Simulation summary

Crystal, System, Theory, Remark, Diffusion barrier for 10 Å of travel starting at the global-minimum site [eV]
an extra Al atom in amorphous Sc2O3, "charge +3, mean over cells", DFT-r2SCAN, not checked against measurements; a learned potential made the glass; a lower path may be missing, 3.88
Na interstitial in a-Ta₃N₅, "charge state +1, averaged over cells", HSE06 on r²SCAN geometries, not checked against measurements; a learned potential made the glass, 3.92
"interstitial molybdenum impurity in amorphous hydrogenated carbon (a-C:H, 36% H)", "charge state 0, averaged over cells", DFT-r2SCAN, not checked against measurements; the glass is a bond-switching model; an electronic state is unsure; a lower path may be missing, 4.39
"amorphous silicon oxycarbide with 9% C and without H, containing one interstitial Ga atom", "charge state +1, averaged over cells", HSE06 on r²SCAN geometries, not checked against measurements; the glass is a bond-switching model, 0.45
one Co interstitial in FSG (SiOF) with 7% F, "charge state 0, averaged over cells", PBEsol on r²SCAN geometries, not checked against measurements; the glass is a bond-switching model; an electronic state is unsure, 1.09
an extra Co atom in amorphous HfSiO4, "charge 0, mean over cells", HSE06 on r²SCAN geometries, not checked against measurements; a learned potential made the glass; charge or spin leaves the guest in some cells; an electronic state is unsure, 1.27
interstitial K in organosilicate glass (SiCOH) with a methyl-to-Si ratio of 1, "charge state +1, averaged over cells", r²SCAN+rVV10 on r²SCAN geometries, not checked against measurements; the glass is a bond-switching model, 0.59
extra Cs atom in OSG (SiCOH) in which one quarter of the bridges are CH₂, "charge state +1, averaged over cells", DD-PBE0 on r²SCAN geometries, not checked against measurements; the glass is a bond-switching model; a lower path may be missing, 1.49
Ru interstitial in a-TiO₂, "charge state +4, averaged over cells", DFT-r2SCAN, not checked against measurements; a learned potential made the glass; a lower path may be missing, 3.30
added Cs atom in a-SiN:H (H content 20 at.%), "charge state +1, averaged over cells", DFT-r2SCAN, not checked against measurements; the glass is a bond-switching model; the guest binds to a flaw of the glass in some cells, 5.12
an extra Al atom in amorphous Na2Si2O5, "charge +3, mean over cells", DFT-r2SCAN, not checked against measurements; a learned potential made the glass; a lower path may be missing, 3.81
"interstitial copper impurity in amorphous hydrogenated carbon (a-C:H, 36% H)", "charge state +1, averaged over cells", PBEsol on r²SCAN geometries, not checked against measurements; the glass is a bond-switching model, 2.16
Cu interstitial in a-ZnSnO₃, "charge state +2, averaged over cells", HSE06 on r²SCAN geometries, not checked against measurements; a learned potential made the glass, 1.90
Al interstitial in a-MgAl₂O₄, "charge state 0, averaged over cells", DFT-r2SCAN, not checked against measurements; a learned potential made the glass; charge or spin leaves the guest in some cells, 2.31
Li interstitial in a-CaMgSi₂O₆, "charge state +1, averaged over cells", DD-PBE0 on r²SCAN geometries, not checked against measurements; a learned potential made the glass, 1.16
an extra Al atom in amorphous ZnSnO3, "charge +3, mean over cells", r²SCAN+rVV10 on r²SCAN geometries, not checked against measurements; a learned potential made the glass, 2.60
interstitial Sb in a-SiCN:H with 39 at.% H, "charge state 0, averaged over cells", r²SCAN+rVV10 on r²SCAN geometries, not checked against measurements; the glass is a bond-switching model; charge or spin leaves the guest in some cells, 2.62
Ir interstitial in a-HfO₂, "charge state 0, averaged over cells", HSE06 on r²SCAN geometries, not checked against measurements; a learned potential made the glass; a lower path may be missing, 3.11
an extra Ga atom in organosilicate glass (SiCOH) with two methyl groups to three Si, "charge +1, mean over cells", DFT-r2SCAN, not checked against measurements; the glass is a bond-switching model, 0.72
interstitial Li in a-SiCN:H with 21 at.% H, "charge state +1, averaged over cells", r²SCAN+rVV10 on r²SCAN geometries, not checked against measurements; the glass is a bond-switching model; the guest binds to a flaw of the glass in some cells, 1.36
interstitial Ru in 42% H a-SiC:H, "charge state 0, averaged over cells", HSE06 on r²SCAN geometries, not checked against measurements; the glass is a bond-switching model; an electronic state is unsure, 3.70
an extra Ru atom in amorphous Ta3N5, "charge +2, mean over cells", HSE06 on r²SCAN geometries, not checked against measurements; a learned potential made the glass; an electronic state is unsure, 3.26
interstitial Cu in 42% H a-SiC:H, "charge state 0, averaged over cells", PBEsol on r²SCAN geometries, not checked against measurements; the glass is a bond-switching model, 1.67
interstitial Co in organosilicate glass (SiCOH) with a methyl-to-Si ratio of 1, "charge state 0, averaged over cells", DFT-r2SCAN, not checked against measurements; the glass is a bond-switching model; charge or spin leaves the guest in some cells; an electronic state is unsure; a lower path may be missing; a saddle is unconfirmed, 2.00